DFT results

Formula & Space group & System & Functional & Remark & Result & measured \\
\hline
Pt3Rh & Cmmm & - & DFT-PBEsol & - & density of states within about 0.2 eV of the Fermi level 1.815 states/eV per atom & - \\
O3-type sodium cobalt oxide & - & +2% uniaxial deformation along [1-100] & DFT-PBEsol & - & volume 9.4 Å³/atom & - \\
Ga7P6As & Imm2 & +1% uniaxial strain along [100] & DFT-PBE & - & mean electron mass 0.09 m_e & - \\
ordered Sc0.5Al0.5N & C2/m & - & DFT-r2SCAN & - & energy of formation -1.72 eV/atom & - \\
Ge2SbScSe5 & P3m1 & - & vdW-DF-C09 & - & mean electron mass 0.61 m_e & - \\
Te2PbO6 & P21/c & - & MACE-MPA-0 (machine-learned potential) & doubtful: it relaxed to a cell whose proportions differ from the given one's by over 8% & volume 17.8 Å³/atom & - \\
ordered In0.8Al0.2Sb & Imm2 & under +2.25% shear between [100] and [001] & PET-OMAD-S (machine-learned potential) & - & energy relative to the unstrained cell 1.496 meV/atom; shear stress 0.634 GPa & - \\
ScLuO3 & R3 & - & MACE-MPA-0 (machine-learned potential) & - & shear modulus (Hill average) 81.19 GPa; Young's modulus (Hill average) 208.8 GPa; highest zone-centre vibration of the computed cell 645.7 cm⁻¹; energy relative to the R32 order -7.904 meV/atom; Poisson's ratio (Hill average) 0.286; longitudinal speed of sound in a polycrystal 6.228 km/s & - \\
Ga4PAsSb2 & I-4 & on the lattice of In4PAsSb2 & DFT (LDA) & without LO-TO splitting & top optical phonon 247 cm-1 & - \\
Ti2AgCu & P4mm & - & DFT-PBE & - & volume 15.8 Å³/atom & - \\
K2PdF4 (potassium tetrafluoropalladate(II)) & I4/mmm & -3% biaxial strain parallel to (001) & DFT-PBE & - & strain normal to the (001) plane 2.630 % & - \\
GaAs (gallium arsenide) & P63/mmc & - & DFT-PBEsol & - & bulk modulus 83 GPa & GaAs (cubic, F-43m): bulk modulus 75 GPa \\
ScAl5N6 & R3 & +2% biaxial strain parallel to (11-20) & PET-OMAD-S (machine-learned potential) & - & energy relative to the unstrained cell 8.072 meV/atom; mean in-plane stress, positive in tension 5.894 GPa & - \\
ordered Ge0.25Si0.75O2 & C2 & -0.8% biaxial strain parallel to (001) & MACE-MPA-0 (machine-learned potential) & - & energy relative to the unstrained cell 0.346 meV/atom; mean in-plane stress, positive in tension -0.438 GPa & - \\
ordered Al0.5In0.5Sb & R3m & - & SCAN & - & calculated band gap 0.83 eV & - \\
HfZr2NbO8 & Cm & - & DFT-PBEsol & - & volume 13.8 Å³/atom & - \\
HfSe2 & P63/mmc & - & PBE+SOC & - & calculated band gap 0.00 eV & HfSe2 (P-3m1): band gap 1.1 eV \\
wurtzite zinc telluride & - & -0.5% biaxial strain parallel to (0001) & DFT-PBE & - & lowest optical phonon at the zone centre (negative if imaginary) 44.17 cm⁻¹ & - \\
Ba2Si (dibarium silicide) & Pnma & - & DFT-PBEsol & - & volume 36.9 Å³/atom & - \\
Si2CGe & P3m1 & -3.6% uniaxial deformation along [0001] & PET-OMat-S (machine-learned potential) & - & energy relative to the unstrained cell 13.73 meV/atom; uniaxial stress, positive in tension -7.791 GPa & - \\
SnSiGeO6 & P1 & +2.4% biaxial strain parallel to (010) & DFT (LDA) & - & mean electron mass 0.47 m_e & - \\
Pb2BiTaO6 & P4/mmm & - & DFT-PBEsol & - & density of states within about 0.2 eV of the Fermi level 0.169 states/eV per atom & - \\
CdMgSeTe & P4/mmm & - & DFT-PBE & - & volume 25.4 Å³/atom & - \\
IrSn4 & Ccce & - & DFT-PBEsol & - & lattice constant a 6.364 Å; lattice constant b 11.31 Å; lattice constant c 6.325 Å; density 9.736 g/cm³; mean distance to the nearest neighbour 2.746 Å & - \\
Zr2PtNi & P4/mmm & - & DFT-r2SCAN & doubtful: it includes the strain energy of another functional's geometry & energy of formation -0.66 eV/atom & - \\
B2NP & Cm & +1.5% biaxial strain parallel to (001) & DFT-PBEsol & - & volume 8.8 Å³/atom & - \\
MgAuF3 & Pm-3m & - & DFT-PBEsol & - & volume 12.1 Å³/atom & - \\
HfGeN2 & P4/mmm & - & DFT-PBEsol & without LO-TO splitting & top optical phonon 451 cm-1 & - \\
hexagonal GST124 & R-3m & - & rVV10 & - & volume 32.5 Å³/atom & - \\
Li7Sn2 & Cmmm & - & AM05 & - & density of states within about 0.4 eV of the Fermi level 0.170 states/eV per atom & - \\
AgInI2 & I4/mcm & +2% biaxial strain in the (110) plane & HSE06@PBE & - & calculated smallest direct gap 1.447 eV & - \\
W2MoSi6 & C222 & - & PET-OMAD-S (machine-learned potential) & - & volume 13.3 Å³/atom & - \\